Crystal & Space group & Case & Functional & Remark & Result \\
\hline
SiI2(ads) on Mo(111) & - & - & r²SCAN+rVV10//rev-vdW-DF2 & the same calculation in rev-vdW-DF2 missed its lab check on binding energies & Gibbs free energy change on adsorption (harmonic) at 200 °C and 10 Pa -3.21 eV; Gibbs free energy change on adsorption (harmonic) at 300 °C and 10 Pa -2.94 eV; Gibbs free energy change on adsorption (harmonic) at 400 °C and 10 Pa -2.68 eV \\
SiO2 on the polar planes of SiC (4H polytype) & - & Si atom (bonded to 1 O at 1.69 Å, 1 H at 1.72 Å and 3 C at 1.90 to 1.91 Å; bonded to the added H; 0.8 Å into the 4H-SiC from the interface at the Si face (0001) of 4H-SiC) at interstitial H (charge -1; 2.5 Å into the 4H-SiC from the interface at the Si face (0001) of 4H-SiC) in a stack & r²SCAN ΔSCF on HSE06 geometries & atoms' shifts narrowly missed their lab check; one small model of the interface; the frozen core made Si's shifts 12% too large in test molecules & Si 2p BE shift vs. the same atom without the defect -0.83 eV \\
polar dissociation of an isolated MoOClI molecule to MoOCl⁺ and I⁻ by electron impact & - & - & r²SCAN-D4//ωB97X-D3(BJ) & not checked against measurements & 0 K thermochemical threshold energy 8.49 eV \\
substitutional N on the O site in amorphous In-Zn-O (In:Zn = 1:2) & - & on a fourfold-coordinated O site with Zn neighbors at 1.88, 1.92, 1.94 and 2.12 Å in the defect-free host & HSE & a learned potential made the glass; not checked against measurements, and a related check on crystals missed; a single hole may be bound too weakly; one site in one model & E_c − ε(0/+1) 0.55 eV; E_c − ε(-1/0) 0.26 eV; ε(0/+1) − E_v 1.44 eV; ε(-1/0) − E_v 1.74 eV \\
gallium zinc oxide (amorphous, 1 Ga per 2 Zn) & - & Zn atom (neighbours O at 2.04, 2.05, 2.07, 2.19 and 2.20 Å; nearest metal Ga at 2.84 Å; 4.2 Å from the defect) at an O vacancy (charge +1; the missing O was bonded to 2 Ga and 2 Zn; nearest metals Zn at 1.7 Å, Ga at 1.8 Å, Ga at 2.2 Å, Zn at 2.9 Å and Ga at 3.6 Å) & HSE06 on r²SCAN geometries & not checked against measurements; a learned potential made the glass; the isotropic part lacks core polarization; this form is never the stable one in HSE06 & ⁶⁷Zn isotropic hyperfine parameter A_iso 12.6 MHz; ⁶⁷Zn hyperfine tensor eigenvalue closest to zero 12.4 MHz; ⁶⁷Zn hyperfine coupling A_yy (intermediate-magnitude principal value) 12.4 MHz; ⁶⁷Zn hyperfine principal value (largest in magnitude) 12.9 MHz \\
CH3C(CH3)NCCH2 adsorbate on CoSi2(111), Si-terminated & - & - & rev-vdW-DF2 & this method missed its lab check & formation energy E_f with respect to gaseous CH4, NH3 and H2 4.64 eV \\
Lu2Cu2In & #127 & r2SCAN-relaxed structure & PBEsol + Boltzmann transport with a constant mean free path & the same calculation in r2SCAN missed its lab check; so anisotropic that a polycrystal's value can lie far from the mean & apparent carrier concentration from the magnitude of the mean Hall coefficient at 295 K 5.19 ×10²² cm⁻³; Hall mobility at 295 K normalized to a 1 nm mean free path 0.981 cm²/(V s) \\
gas-phase reaction AlH2(SiH3) → AlH + SiH4 & - & - & ωB97M-V//PBE0-D3(BJ) & not checked against measurements & enthalpy of reaction at 298 K 102.1 kJ mol⁻¹; reaction free energy at 298 K and 1 bar 75 kJ mol⁻¹; reaction free energy at 500 K and 1 bar 57 kJ mol⁻¹; reaction free energy at 700 K and 1 bar 39 kJ mol⁻¹ \\
bare Pnma-NiSi(010) (shortest cell edge along b) & - & surface Ni atom (bonded to 4 Si, and to O of the adsorbate; 0.1 Å above the adsorbate-free surface's top heavy atom) beside intact adsorbed RuO4, areal coverage of 0.89 per square nanometer & r²SCAN+rVV10 & the thin slab distorts; the surface is metastable, as it has a lower form; partly dissociated, with a bond stretched by over 18%; at best metastable, as a reacted form is lower & Ni-Si bond length (min) 2.23 Å; longest Ni–Si bond 2.38 Å; Ni–O bond length to the adsorbate 1.84 Å \\
Ru(0001) (clean surface) & - & reaction [C4H9S]* + TiCl4 → Cl* + [C4H9S]TiCl3 at a full inhibitor layer of butanethiol (bound by BuSH → C4H9S* + ½ H2; 5.7 per nm²), less one molecule per cell,, 10 Pa gas pressure, 1.57 nm² cell & transition-state theory on rev-vdW-DF2//r²SCAN+rVV10 & not checked against measurements; each molecule is taken to wait as the bound ion; from a constrained structure, not a true saddle; the adsorbed precursor is ionized, so this holds only at about one per cell; the products lie above the transition state; the separated products may be too high; the top may be a constrained point on the way into the layer; with estimated vibrations & lg(r_net / s⁻¹) per site, competing pathways excluded, T = 150 °C -14.9; lg(r_net / s⁻¹) per site, competing pathways excluded, T = 250 °C -8.4; lg(r_net / s⁻¹) per site, competing pathways excluded, T = 350 °C -4.1 \\
bare (101) surface of anatase TiO2 & - & surface O atom (bonded to O and 3 Ti; 0.5 Å below the adsorbate-free surface's top heavy atom; one of 2 alike) beside reacted F2 (split into 2 × F (on Ti)), areal coverage of 0.86 per square nanometer & r²SCAN on r²SCAN+rVV10 geometries & other products may be lower & ground-state q_Bader(O) -0.60 e; spread of the O 1s initial-state shifts across like atoms (highest minus lowest) 0.25 eV \\
1,3-c-C6H8 adsorbate on Ir(111) & - & chd: 1,3-cyclohexadiene & detailed balance with unit sticking on r²SCAN+rVV10//rev-vdW-DF2 & the same calculation in rev-vdW-DF2 missed its lab check on binding energies & log10 k_des(200 °C) in s⁻¹ -12.5; log10 k_des(300 °C) in s⁻¹ -7.1; log10 k_des(400 °C) in s⁻¹ -3.3 \\
reaction GeH2I(g) → GeH2(g) + I(g) & - & - & r²SCAN-D4//ωB97X-D3(BJ) & not checked against measurements & ΔE_diss(0 K) 2.10 eV \\
polar orthorhombic (Pca21) HfO2 with Ga on 12.5% of the cation sites and Ta on 12.5% of the cation sites & - & stress-free, one quasi-random Hf24Ga4Ta4O64 cell, single domain, axis 1 the long one and 3 along the polarization as counted from fluorite & r²SCAN & not checked against measurements; the polar phase is strongly distorted; functionals disagree widely & e33 -3.88 C/m² \\
F2 on the Si(100)-(2×1):F surface, one F on every dimer atom & - & adsorbed as the whole molecule, 0.85 per square nanometre & HSE06-D3//r²SCAN+rVV10 & not checked against measurements; at best metastable, as a reacted form is lower in r2SCAN+rVV10 & ΔE_ads (negative means binding) -0.03 eV \\
(111)-oriented germanium in which every top surface atom carries one H atom & - & etch step (*Ge)3GeH + H2O(g) → (*Ge)3Ge(OH) + H2(g) (H2O replacing H), A_cell = 1.25 nm² & rev-vdW-DF2//r²SCAN+rVV10 & not checked against measurements & initial-state adsorption energy E_ad (negative for binding) -0.13 eV; energy of the separated products relative to the separated reactants -0.07 eV; ΔE (separated reactants → adsorbed products) -0.12 eV; desorption energy of the gas-phase product 0.05 eV \\
amorphous SiO2 film surface with an areal OH density of 4.1/nm² & - & reaction [CH3O3S]* + MoCl5 → Cl* + [CH3O3S]MoCl4 at a full inhibitor layer of methanesulfonic acid (bound by MeSO3H + OH* → CH3SO3* + H2O; 3.4 per nm²), less one molecule per cell,, 10 Pa gas pressure, 1.45 nm² cell & transition-state theory on optB88-vdW//r²SCAN+rVV10 & not checked against measurements; a higher saddle may lie on the way; from a constrained structure, not a true saddle; one patch of a glass that a learned potential made; the slab has a lower form; with estimated vibrations & lg(r_net / s⁻¹) per site, competing pathways excluded, T = 250 °C -3.9; lg(r_net / s⁻¹) per site, competing pathways excluded, T = 400 °C -3.3; lg(r_net / s⁻¹) per site, competing pathways excluded, T = 550 °C -2.9 \\
gas-phase DEA pathway from Sc(SH)3 to the fragment anion SH⁻ and its neutral counterpart Sc(SH)2 & - & - & r²SCAN-D4//ωB97X-D3(BJ) & not checked against measurements & 0 K thermochemical threshold energy 1.78 eV \\
4H-SiC & #186 & vacant Si site, Si(k) site, total magnetization 2 μ_B (q = -2) and 1 μ_B (q = -3) & HISS & such barriers missed their lab check, and real ones can be far lower & E_b (Marcus), electron capture, q = -2 0.02 eV \\
(100) face of β-ZrF4 & - & reaction Zr* + TMEDA(g) → Zr(TMEDA)* (TMEDA = tetramethylethylenediamine) at a top Zr atom (originally bonded to 6 F), 1.54 nm² slab cell & HSE06-D3(BJ)//r²SCAN+rVV10 & not checked against measurements & reaction energy ΔE for taking up the ligand -1.84 eV \\
hydroxylated ZrO2(-111) in the monoclinic phase, with 4.5 bridging OH/nm² & - & reaction O-H* + Ru(tmm)(CO)3 → O-Ru(CO)3(tmm·H)* (Ru(tmm)(CO)3 = tricarbonyl(trimethylenemethane)ruthenium) at a full inhibitor layer of bis(dimethylamino)dimethylsilane (bound by SiMe2(NMe2)2 + H* → SiC4H12N* + C2H7N; 2.3 per nm²), 10 Pa gas pressure, 1.33 nm² cell & transition-state theory on optB88-vdW//r²SCAN+rVV10 & not checked against measurements; from a constrained structure, not a true saddle; other bonds change too; the reference layer relaxed to a lower form; with estimated vibrations & Arrhenius activation energy of the reaction from the adsorbed state at 250 °C 4.56 eV; log10 of the rate constant from the adsorbed state in s⁻¹ at 250 °C -30.7; log10 of the reactive sticking coefficient at 250 °C -44.6 \\
BN(ads) on Rh(211) & - & - & r²SCAN+rVV10//rev-vdW-DF2 & the same calculation in rev-vdW-DF2 missed its lab check; the slab's lower magnetic state isn't used & formation energy E_f with respect to gaseous BH3, NH3 and H2 -2.02 eV \\
wurtzite Al0.67Sc0.33N with La on 16.7% of the cation sites & - & (0001) film at +2% biaxial strain, one quasi-random Al24Sc16La8N48 cell, single domain & GGA-PBEsol & the same calculation in r2SCAN+rVV10 missed its lab check & effective thin-film piezoelectric coefficient d33,f (substrate-clamped, along the surface normal) 16.81 pm/V \\
AlN & - & vacancy-mediated Zr diffusion on the Al sublattice, path: the lowest for long-range travel, charge -2 & GGA-PBEsol & a rival form or path lies close; not checked against measurements & lowest principal value of the migration dipole tensor, P_saddle − ⟨P_ground⟩ with the ground state averaged over its orientations (positive when it dilates the lattice) -6.9 eV; intermediate principal value of the saddle-point elastic dipole tensor relative to the orientation-averaged ground state (positive = expansive) -0.4 eV; ΔP_max, largest principal elastic dipole of the transition state after subtracting the orientation-averaged ground-state dipole (positive for dilatation of the crystal) 14.6 eV \\
Cu(111) (clean surface) & - & H2O adsorbed on a full inhibitor layer of hexafluoroacetylacetone (enol) (bound by Hhfac → C5HO2F6* + ½ H2; 2.7 per nm²), 10 Pa gas pressure, 1.48 nm² cell & transition-state theory on r²SCAN+rVV10 & this method missed its lab check on layers' densities and losses; includes a rearrangement of the surface & log10 of the equilibrium fractional coverage by the intact molecule at 250 °C, ignoring reactions -7.5 \\
Si(CH3)3(N(C(CH3)(NCH(CH3)2))(CH(CH3)2)) adsorbed on Co(0001) & - & - & rev-vdW-DF2 & this method missed its lab check on binding energies & Gibbs free energy change on adsorption (harmonic) at 200 °C and 10 Pa 0.44 eV; Gibbs free energy change on adsorption (harmonic) at 300 °C and 10 Pa 0.73 eV; Gibbs free energy change on adsorption (harmonic) at 400 °C and 10 Pa 1.02 eV \\
Sn adatom on suspended graphene with a double vacancy in which 4 of the edge carbons are substituted by N & - & - & r²SCAN+rVV10 & not checked against measurements; leaving the opening costs more & barrier to cross the sheet from its landing position 3.31 eV \\
amorphous MoO3 with 4.1 OH/nm² (model of the native oxide on Mo) & - & reaction [C4H9S]* + MoCl5 → Cl* + [C4H9S]MoCl4 at a full inhibitor layer of butanethiol (bound by BuSH + OH* → C4H9S* + H2O; 4.1 per nm²), less one molecule per cell,, in-plane cell area 1.46 nm² & r²SCAN+rVV10 & not checked against measurements; a structure isn't fully relaxed; one patch of a glass that a learned potential made; other bonds change too & reaction energy from the separated reactants to the adsorbed products -0.43 eV \\
Si2N• center near the Si3N4/Si(001) interface & - & 4.3 Å into the amorphous Si3N4 from interface 2, total charge 0, reaction: N• + H2 → N-H + H & r²SCAN + transition-state theory with a kT/h prefactor & one path at one site in one model; not checked against measurements & log10(k_rev/s⁻¹) with zero-point energy correction at 125 °C 7.5; log10(k_rev/s⁻¹) with zero-point energy correction at 400 °C 9.9 \\
oxygen vacancy near the a-ZrO2/a-Al2O3 interface & - & 5.2 Å into the amorphous Al2O3 from interface 1, total charge +1, reaction: H in the O vacancy → the vacancy + H on a nearby anion & HSE06 + transition-state theory with a kT/h prefactor & one path at one site in one model; not checked against measurements & log10 of the forward rate constant (s⁻¹) from the ZPE-corrected barrier at 125 °C -4.8; log10 of the forward rate constant (s⁻¹) from the ZPE-corrected barrier at 400 °C 2.7; log10(k_rev/s⁻¹) with zero-point energy correction at 125 °C 1.0; log10(k_rev/s⁻¹) with zero-point energy correction at 400 °C 6.1 \\
gas-phase dissociative ionization e⁻ + ScCl2(NHMe) → ScCl(NHMe)⁺ + Cl + 2 e⁻ & - & - & PBE0-D3(BJ)//ωB97X-D3(BJ) & not checked against measurements & 0 K thermochemical threshold energy 11.48 eV \\
YHg3 & #194 & r2SCAN-relaxed structure & PBEsol + Boltzmann transport with a constant relaxation time & the same calculation in r2SCAN missed its lab check on Hall coefficients for a constant mean free path; the mean Hall coefficient's sign depends on the scattering that is assumed & low-field ordinary Hall constant at 295 K for a field applied along the a direction (positive if hole-like) -1.57 ×10⁻¹⁰ m³/C; low-field ordinary Hall coefficient R_H at 295 K for B ∥ c -0.048 ×10⁻¹⁰ m³/C; ordinary ⟨R_H⟩ (295 K, B → 0, orientation average) -1.06 ×10⁻¹⁰ m³/C \\